Calculations on the reaction Ir(C2H4)2(Cp)* → Ir(C2H4)(Cp)* + C2H4* on Ir(211) precovered with 4.4 CO per nm² (periodic surface cell of 1.82 square nanometres) with optB88-vdW//rev-vdW-DF2 (remark: the same calculation in rev-vdW-DF2 missed its lab check on clean surfaces' barriers; the barrier may be far too high, as the path may not begin at the reactant's lowest pose; the clean surface was searched harder than the layer; the clean surface's cell may differ in width; the clean surface's value is doubtful) yield a transition-state destabilisation relative to the clean surface, both energies referenced to the gas (positive = less stable) of 1.77 eV.